r2SCAN run on BaYFe2O5 (P4/mmm) (remark: not the ground state) finished: ΔH_f = -2.5 eV/atom
PET-MAD-S 1.6 (machine-learned potential) run on BaZn2Si (P63/mmc) finished: ΔH_f = -0.2 eV/atom
PET-OMat-S (machine-learned potential) run on Au3AsSSe3 (Cm) finished: ΔH_f = 0.1 eV/atom
SevenNet-l3i5 (machine-learned potential) run on Ga6P2AsSb3 (P3m1) finished: ΔH_f = -0.2 eV/atom
r2SCAN run on Sr2MnN2O8 (C2/m) finished: ΔH_f = -1.4 eV/atom
PET-OMat-S (machine-learned potential) run on Ta2IrNi8 (C2/m) finished: ΔH_f = -0.3 eV/atom
r2SCAN run on Ni5Ag3 (Cmmm) finished: ΔH_f = 0.3 eV/atom
r2SCAN run on Au2Ag4Sn3 (P-1) (remark: doubtful: it includes the strain energy of another functional's geometry) finished: ΔH_f = 0.0 eV/atom
RPA@PBEsol run on TlFeH6 (R-3) (remark: not the ground state; doubtful: it includes the strain energy of another functional's geometry) finished: ΔH_f = 0.6 eV/atom
r2SCAN run on Ti3GeO (Cmcm) finished: ΔH_f = -1.6 eV/atom
rev-vdW-DF2 run on CoZr4N5 (I4/m), spins ferromagnetic (remark: doubtful: it includes the strain energy of another functional's geometry) finished: ΔH_f = -1.5 eV/atom
PBEsol run on Sn3Sc2Se3Te3 (C2/m) finished: ΔH_f = -0.7 eV/atom
r2SCAN run on Zn2Cd3S3Se2 (Imm2) finished: ΔH_f = -0.8 eV/atom
RPA@r2SCAN run on Mg2AgO6I (R3) finished: ΔH_f = -1.4 eV/atom
PET-OMat-S+D3(BJ) (machine-learned potential) run on Cs2NpCl6 (Fm-3m) finished: ΔH_f = -2.2 eV/atom [experimental value: Cs2NpCl6 (P-3m1): formation enthalpy = -1976.2 kJ/mol (298.15 K)]
r2SCAN run on V3Co2 (C2/c) finished: ΔH_f = 0.1 eV/atom
PBEsol run on MnCu14Ge (P4/mmm) finished: ΔH_f = 0.0 eV/atom
MACE-MPA-0 (machine-learned potential) run on MgCd5Se6 (R3) finished: ΔH_f = -0.7 eV/atom
vdW-DF-cx run on SrWF6 (Fm-3m), starting from the Fm-3m structure finished: ΔH_f = -2.9 eV/atom
PET-OMat-S (machine-learned potential) run on CsK2Au3Sb2 (R-3m) finished: ΔH_f = -0.5 eV/atom
LDA run on MgLi2SiS4 (Aem2) finished: ΔH_f = -1.1 eV/atom
LDA run on Y2Ir6Al3B (P-6m2) (remark: doubtful: it includes the strain energy of another functional's geometry) finished: ΔH_f = -0.7 eV/atom
HSE06 run on LaMoSbO6 (P312) (remark: doubtful: it includes the strain energy of another functional's geometry) finished: ΔH_f = -2.2 eV/atom
rVV10 run on ZrMo2Se4Te2 (Cm) finished: ΔH_f = -0.6 eV/atom
MS0 run on TiOI2 (R3m) (remark: doubtful: it includes the strain energy of another functional's geometry) finished: ΔH_f = -1.4 eV/atom
r2SCAN+D3(BJ) run on C6F4I2 (P21/c) finished: ΔH_f = -0.6 eV/atom
LDA run on TiPdNiGa (F-43m) finished: ΔH_f = -0.6 eV/atom
HSE06 run on Ir7In (Fm-3m) finished: ΔH_f = 0.0 eV/atom
rev-vdW-DF2 run on TaIrSi (Pnma) (remark: doubtful: it includes the strain energy of another functional's geometry) finished: ΔH_f = -0.8 eV/atom
MS0 run on Re3ZrS4Te4 (R3m) (remark: doubtful: it includes the strain energy of another functional's geometry) finished: ΔH_f = -0.5 eV/atom
vdW-DF run on NiNa2CuO4 (P2/m) (remark: doubtful: it includes the strain energy of another functional's geometry) finished: ΔH_f = -1.1 eV/atom
BEEF-vdW run on La4CuAg2In (R-3m) finished: ΔH_f = -0.3 eV/atom